## ilmenite-type ZnGeO3 (space group R-3, #148), electrons as charge carriers
PBEsol on HSE06 bands results
drift mobility along the a axis at 300 K: 290 cm2/V·s
c-axis drift mobility (300 K): 210 cm2/V·s

## Ca2SnO4 (space group Pbam, #55), electrons as charge carriers
PBEsol on HSE06 bands results
μ_drift (300 K): 130 cm2/V·s
weighted carrier mobility at 300 K: 32 cm2/V·s
diffusion coefficient D at 300 K: 3.4 cm²/s
momentum relaxation time at 300 K: 30 fs
acoustic-phonon resistivity share ρac/ρ to the nearest 5%: 0.00
conductivity effective mass m*c at T = 300 K: 0.39 m_e

## zircon ScVO4, electrons as charge carriers
PBEsol on HSE06 bands results
drift mobility along the a axis at 300 K: 28 cm2/V·s
c-axis drift mobility (300 K): 34 cm2/V·s

## sellaite (MgF2), holes
PBEsol on HSE06 bands results
remark: At their thermal speed the carriers would travel less than 0.5 nm between collisions, so transport in bands, which the calculation assumes, doesn't hold
drift mobility along the a axis at 300 K: 3.5 cm2/V·s
c-axis drift mobility (300 K): 3.6 cm2/V·s

## chalcopyrite CuAlS2 (space group I-42d), electrons
PBEsol on HSE06 bands results
drift mobility along the a axis at 300 K: 400 cm2/V·s
c-axis drift mobility (300 K): 270 cm2/V·s

## Ga7AlP8 (space group F-43m), electrons
PBEsol on HSE06 bands+SOC results
μ_drift (300 K): 300 cm2/V·s
weighted carrier mobility at 300 K: 490 cm2/V·s
diffusion coefficient D at 300 K: 7.8 cm²/s
momentum relaxation time at 300 K: 66 fs
acoustic-phonon resistivity share ρac/ρ to the nearest 5%: 20
conductivity effective mass m*c at T = 300 K: 0.39 m_e

## Sb2TeSe2 (space group R3m, #160), holes
PBEsol on HSE06 bands+SOC results
remark: The mobility isn't shown to be converged with the carriers' mesh of wavevectors; Its two meshes differ by a factor of 1.5 or more, so the mobility and what follows from it may be far off; The power factor isn't converged with the carriers' mesh of wavevectors
drift mobility along the a axis at 300 K: 500 cm2/V·s
c-axis drift mobility (300 K): 340 cm2/V·s

## HfO2 (space group Pca21), electrons
PBEsol on HSE06 bands+SOC results
drift mobility along the a axis at 300 K: 7.2 cm2/V·s
drift mobility μb along b at T = 300 K: 7.0 cm2/V·s
c-axis drift mobility (300 K): 12 cm2/V·s

## YVO4 (space group I41/amd), holes
PBEsol on HSE06 bands results
remark: At their thermal speed the carriers would travel less than 0.5 nm between collisions, so transport in bands, which the calculation assumes, doesn't hold
drift mobility along the a axis at 300 K: 3.5 cm2/V·s
c-axis drift mobility (300 K): 1.5 cm2/V·s

## trigonal LiNbO3, holes
PBEsol on HSE06 bands+SOC results
remark: The power factor isn't converged with the carriers' mesh of wavevectors; At their thermal speed the carriers would travel less than 0.5 nm between collisions, so transport in bands, which the calculation assumes, doesn't hold
μ_drift (300 K): 4.0 cm2/V·s
weighted carrier mobility at 300 K: 48 cm2/V·s
diffusion coefficient D at 300 K: 0.10 cm²/s
momentum relaxation time at 300 K: 6.9 fs
acoustic-phonon resistivity share ρac/ρ to the nearest 5%: 15
conductivity effective mass m*c at T = 300 K: 3.1 m_e

## AgCd2InS4 (space group I-42m), electrons
PBEsol on HSE06 bands results
drift mobility along the a axis at 300 K: 530 cm2/V·s
c-axis drift mobility (300 K): 540 cm2/V·s

## Zn4TeSe3 (space group P-43m, #215), holes
PBEsol on HSE06 bands+SOC results
μ_drift (300 K): 95 cm2/V·s
weighted carrier mobility at 300 K: 80 cm2/V·s
diffusion coefficient D at 300 K: 2.5 cm²/s
momentum relaxation time at 300 K: 32 fs
acoustic-phonon resistivity share ρac/ρ to the nearest 5%: 10
conductivity effective mass m*c at T = 300 K: 0.59 m_e

## 2H-MoSe2, holes
PBEsol on HSE06 bands results
drift mobility along the a axis at 300 K: 260 cm2/V·s
c-axis drift mobility (300 K): 130 cm2/V·s

## wurtzite CdS (space group P6_3mc, #186), holes
PBEsol on HSE06 bands+SOC results
μ_drift (300 K): 28 cm2/V·s
weighted carrier mobility at 300 K: 45 cm2/V·s
diffusion coefficient D at 300 K: 0.72 cm²/s
momentum relaxation time at 300 K: 20 fs
acoustic-phonon resistivity share ρac/ρ to the nearest 5%: 10
conductivity effective mass m*c at T = 300 K: 1.3 m_e

## PtS (space group P4_2/mmc, #131), holes
PBEsol on HSE06 bands+SOC results
remark: Along at least one direction, the mobility isn't converged
drift mobility along the a axis at 300 K: 440 cm2/V·s
c-axis drift mobility (300 K): 300 cm2/V·s

## α-AgAlO2, holes
PBEsol on HSE06 bands results
remark: The mobility isn't shown to be converged with the carriers' mesh of wavevectors; The power factor isn't converged with the carriers' mesh of wavevectors
drift mobility along the a axis at 300 K: 26 cm2/V·s
c-axis drift mobility (300 K): 24 cm2/V·s

## SnGe3O8 (space group Immm, #71), holes
PBEsol on HSE06 bands results
drift mobility along the a axis at 300 K: 22 cm2/V·s
drift mobility μb along b at T = 300 K: 28 cm2/V·s
c-axis drift mobility (300 K): 23 cm2/V·s

## Al4CO4 (space group Cmc21), holes
PBEsol on HSE06 bands results
remark: At their thermal speed the carriers would travel less than 0.5 nm between collisions, so transport in bands, which the calculation assumes, doesn't hold
μ_drift (300 K): 0.46 cm2/V·s
weighted carrier mobility at 300 K: 46 cm2/V·s
diffusion coefficient D at 300 K: 0.012 cm²/s
momentum relaxation time at 300 K: 2.6 fs
acoustic-phonon resistivity share ρac/ρ to the nearest 5%: 25
conductivity effective mass m*c at T = 300 K: 10 m_e

## GaAlN2 (space group Pmc2_1, #26), holes
PBEsol on HSE06 bands+SOC results
μ_drift (300 K): 39 cm2/V·s
weighted carrier mobility at 300 K: 150 cm2/V·s
diffusion coefficient D at 300 K: 1.0 cm²/s
momentum relaxation time at 300 K: 40 fs
acoustic-phonon resistivity share ρac/ρ to the nearest 5%: 40
conductivity effective mass m*c at T = 300 K: 1.8 m_e

## zinc-blende GaN, holes
PBEsol on HSE06 bands+SOC results
μ_drift (300 K): 95 cm2/V·s
weighted carrier mobility at 300 K: 360 cm2/V·s
diffusion coefficient D at 300 K: 2.5 cm²/s
momentum relaxation time at 300 K: 54 fs
acoustic-phonon resistivity share ρac/ρ to the nearest 5%: 40
conductivity effective mass m*c at T = 300 K: 1.0 m_e

## InSiTe3 (space group P-31m, #162), electrons as charge carriers
PBEsol on HSE06 bands+SOC results
drift mobility along the a axis at 300 K: 110 cm2/V·s
c-axis drift mobility (300 K): 130 cm2/V·s

## InAl7N8 (space group Cm), electrons
PBEsol on HSE06 bands results
μ_drift (300 K): 760 cm2/V·s
weighted carrier mobility at 300 K: 120 cm2/V·s
diffusion coefficient D at 300 K: 20 cm²/s
momentum relaxation time at 300 K: 130 fs
acoustic-phonon resistivity share ρac/ρ to the nearest 5%: 40
conductivity effective mass m*c at T = 300 K: 0.30 m_e

## chalcopyrite AgGaS2 (space group I-42d, #122), holes
PBEsol on HSE06 bands+SOC results
remark: The power factor isn't converged with the carriers' mesh of wavevectors
μ_drift (300 K): 37 cm2/V·s
weighted carrier mobility at 300 K: 42 cm2/V·s
diffusion coefficient D at 300 K: 0.96 cm²/s
momentum relaxation time at 300 K: 21 fs
acoustic-phonon resistivity share ρac/ρ to the nearest 5%: 5
conductivity effective mass m*c at T = 300 K: 1.0 m_e

## beta-GaS (space group P6_3/mmc, #194), holes
PBEsol on HSE06 bands results
μ_drift (300 K): 61 cm2/V·s
weighted carrier mobility at 300 K: 74 cm2/V·s
diffusion coefficient D at 300 K: 1.6 cm²/s
momentum relaxation time at 300 K: 19 fs
acoustic-phonon resistivity share ρac/ρ to the nearest 5%: 10
conductivity effective mass m*c at T = 300 K: 0.56 m_e

## anatase TiO2 (space group I41/amd), electrons
PBEsol on HSE06 bands results
remark: The power factor isn't converged with the carriers' mesh of wavevectors
μ_drift (300 K): 190 cm2/V·s
weighted carrier mobility at 300 K: 150 cm2/V·s
diffusion coefficient D at 300 K: 4.9 cm²/s
momentum relaxation time at 300 K: 67 fs
acoustic-phonon resistivity share ρac/ρ to the nearest 5%: 0.00
conductivity effective mass m*c at T = 300 K: 0.63 m_e

## Zn2TeSe (space group P-4m2), holes
PBEsol on HSE06 bands+SOC results
μ_drift (300 K): 170 cm2/V·s
weighted carrier mobility at 300 K: 39 cm2/V·s
diffusion coefficient D at 300 K: 4.4 cm²/s
momentum relaxation time at 300 K: 44 fs
acoustic-phonon resistivity share ρac/ρ to the nearest 5%: 5
conductivity effective mass m*c at T = 300 K: 0.46 m_e

## 1T-ZrS2 (space group P-3m1, #164), electrons as charge carriers
PBEsol on HSE06 bands results
μ_drift (300 K): 30 cm2/V·s
weighted carrier mobility at 300 K: 89 cm2/V·s
diffusion coefficient D at 300 K: 0.78 cm²/s
momentum relaxation time at 300 K: 12 fs
acoustic-phonon resistivity share ρac/ρ to the nearest 5%: 10
conductivity effective mass m*c at T = 300 K: 0.73 m_e

## monoclinic Ga2O3, electrons as charge carriers
PBEsol on HSE06 bands results
remark: The power factor isn't converged with the carriers' mesh of wavevectors
μ_drift (300 K): 280 cm2/V·s
weighted carrier mobility at 300 K: 40 cm2/V·s
diffusion coefficient D at 300 K: 7.2 cm²/s
momentum relaxation time at 300 K: 45 fs
acoustic-phonon resistivity share ρac/ρ to the nearest 5%: 0.00
conductivity effective mass m*c at T = 300 K: 0.28 m_e

## InAl2N3 (space group Cmc2_1, #36), holes
PBEsol on HSE06 bands+SOC results
remark: Along at least one direction, the mobility isn't converged
drift mobility along the a axis at 300 K: 17 cm2/V·s
drift mobility μb along b at T = 300 K: 18 cm2/V·s
c-axis drift mobility (300 K): 28 cm2/V·s

## alpha-AlF3 (space group R-3c, #167), holes
PBEsol on HSE06 bands+SOC results
remark: At their thermal speed the carriers would travel less than 0.5 nm between collisions, so transport in bands, which the calculation assumes, doesn't hold
μ_drift (300 K): 1.4 cm2/V·s
weighted carrier mobility at 300 K: 31 cm2/V·s
diffusion coefficient D at 300 K: 0.036 cm²/s
momentum relaxation time at 300 K: 4.4 fs
acoustic-phonon resistivity share ρac/ρ to the nearest 5%: 20
conductivity effective mass m*c at T = 300 K: 5.6 m_e

## delafossite CuInO2 (space group R-3m), holes
PBEsol on HSE06 bands results
remark: The power factor isn't converged with the carriers' mesh of wavevectors
drift mobility along the a axis at 300 K: 14 cm2/V·s
c-axis drift mobility (300 K): 2.4 cm2/V·s

## GaAl3P4 (space group P-43m, #215), holes
PBEsol on HSE06 bands+SOC results
μ_drift (300 K): 120 cm2/V·s
weighted carrier mobility at 300 K: 200 cm2/V·s
diffusion coefficient D at 300 K: 3.1 cm²/s
momentum relaxation time at 300 K: 45 fs
acoustic-phonon resistivity share ρac/ρ to the nearest 5%: 30
conductivity effective mass m*c at T = 300 K: 0.64 m_e